Calculations on monoclinic Cs2HgSnS4 in C2 with LAK yield a computed band gap of 2.48 eV. Calculations on orthorhombic Nb4Mo3Pt in Pmmm (+3% isotropic strain within the (001) plane) with HSE06 yield a near-Fermi-level density of states (DOS, window half-width ≈ 0.2 eV) of 0.498 states/eV per atom, an E(ε) − E(0) of 31.36 meV atom⁻¹ and a mean in-plane stress (negative in compression) of 9.707 GPa. Calculations on monoclinic NbAg2Au2 in Cm with HSE06 yield a v_L (polycrystal) of 3.778 km s⁻¹, a v_t (polycrystal) of 1.646 km s⁻¹ and an elastic-constant Debye temperature T_D of 213.9 K. Calculations on monoclinic Hf2GeS4Se2 in Cm (-0.5% axial strain in the [010] direction) with r2SCAN+rVV10 yield a volume of 23.3 Å³/atom. With r2SCAN, we obtain for tetragonal Li2N3Br in P4/mbm a computed band gap of 3.99 eV. Calculations on trigonal Nb3AlC2N2 in P3m1 with PBEsol yield a near-Fermi-level density of states (DOS, window half-width ≈ 0.2 eV) of 0.519 states/eV per atom. Calculations on tetragonal Pt3RhCu2Al6 in I4mm (-1% isotropic strain within the (001) plane) with HSE06 yield a near-Fermi-level density of states (DOS, window half-width ≈ 0.4 eV) of 0.272 states/eV per atom, an E(ε) − E(0) of 1.771 meV atom⁻¹ and a mean in-plane stress (negative in compression) of -2.017 GPa. With PBEsol, we obtain for rhombohedral TaNb2N3 in R32 an E_form of -1.37 eV per atom. Calculations on cubic TaPtCu4 in F-43m with EAM (force field) yield a volume of 12.8 Å³/atom. Calculations on tetragonal YZrZn2 in P4/mmm with BLYP yield a volume of 21.4 Å³/atom. Calculations on tetragonal MgSc2SnN4 in I-42m with r2SCAN yield a computed band gap of 2.47 eV. With PBEsol+DMFT, we obtain for Cu2CdO4 in I41/amd a computed band gap of 0.99 eV.